| compound | symmetry | system | method | result | measured |
|---|---|---|---|---|---|
| monoclinic Na₂PdC₄ | C2/m | - | HSE06 | formation energy from the elements 0.34 eV atom⁻¹ | - |
| ScSbTe3 | R3m | temperature: 300, bands: hse06, carriers: holes, doping: 19 | strained cells' stresses (r²SCAN) | P-wave modulus M as provided to AMSET 47 GPa | - |
| monoclinic LaBiO₄ | C2/c | - | r2SCAN | average volume per atom 14.9 Å3/atom | - |
| tetragonal Cd₂SnSiAs₄ | I4̄ | temperature: 300, grain: 50 | r2SCAN | κ_ph ∥ c (300 K, BTE, r2SCAN) 5.65 W m⁻¹ K⁻¹; ratio of polycrystalline to single-crystal lattice thermal conductivity for 50 nm grains at 300 K in r2SCAN 32 % | - |
| La3Bi3O11 | Pn-3 | - | r2SCAN | density 7.96 g/cc; decomposition energy (negative if stable) 92 meV per atom; E_coh 5.13 eV atom⁻¹; electronic DOS g(E_F) 0.23 per eV per atom | - |
| trigonal ZnGa₃ON₃ | P3m1 | temperature: 300, grain: 20 | Boltzmann equation in PET-MAD, on a structure that the potential relaxed and DFT didn't | wave-like tunneling fraction of κ_L at 300 K from the Boltzmann transport equation with a machine learning potential 0.00 %; fraction of the scattering of heat-carrying phonons arising from four-phonon (4ph) processes at 300 K in a Boltzmann transport calculation with a machine learning interatomic potential (MLIP) 5.0 %; κ-weighted median phonon MFP (MLIP, BTE, 300 K) 301.2 nm; aa component of the lattice thermal conductivity tensor at 300 K (phonon Boltzmann equation, ML interatomic potential) 86.51 W m⁻¹ K⁻¹; MLIP-based phonon thermal conductivity in the b direction at 300 K from Boltzmann transport theory 86.51 W m⁻¹ K⁻¹; lattice contribution to the c-axis thermal conductivity at 300 K from Boltzmann transport theory with a machine learning potential (MLP) 52.41 W m⁻¹ K⁻¹ | - |
| orthorhombic ThCu₅Sn | Pnma | (100) surface | r²SCAN+rVV10 | electron work function 3.44 eV | - |
| hexagonal YSi₂ | - | - | rev-vdW-DF2 | net magnetic moment μ 0.00 μB/atom | - |
| InGaAsP | I212121 | - | HSE06 | formation energy from the elements -0.40 eV atom⁻¹ | - |
| TlInSe2 | I4/mcm | - | HSE06+D3 | computed VBM–CBM gap 0.93 eV | band gap 1.1 eV |
| rhombohedral Mg₃InAsSe₃ | R3m | start: r²SCAN, carriers: electrons | G₀W₀@r²SCAN, with spin-orbit coupling where it matters, at 300 K | electron DOS effective mass (G0W0) 0.14 mₑ | - |
| trigonal MoO₂F | P3₁21 | - | r²SCAN+rVV10 | B_0 174 GPa | - |